Sr₁₅CaCu₈Ir₈O₄₈ (space group I-4); r2SCAN+U; net spin moment 0.00 Bohr magnetons per atom
Ti₄AlCO₂ (space group P6₃/mmc); r²SCAN; net spin moment 0.00 Bohr magnetons per atom
Sc₂TiO₅ (space group Cmc2₁); r²SCAN; net spin moment 0.00 Bohr magnetons per atom
CuPtAsS₂ (space group Cmc2₁); r²SCAN; net spin moment 0.00 Bohr magnetons per atom
ScAlCO (space group R-3m); r²SCAN; net spin moment 0.00 Bohr magnetons per atom
Y₂HfN₃ (space group P-3m1); r²SCAN; net spin moment 0.00 Bohr magnetons per atom
Ba2MgMoO6 (space group Fm-3m); r2SCAN+rVV10; net spin moment 0.00 Bohr magnetons per atom
K₃BiCl₆ (space group P4₂/m); r2SCAN+rVV10; net spin moment 0.00 Bohr magnetons per atom